LaCeCu2Si2 [P-6m2, hexagonal]
functional: HSE12s
calculated band gap: 0.00 eV

HNiOF [R3m, rhombohedral], UUDD spin arrangement
functional: AM05
largest local spin magnetic moment μ_spin: 1.520 μ_B
ΔE with respect to the FM-start solution: 17.81 meV per Ni atom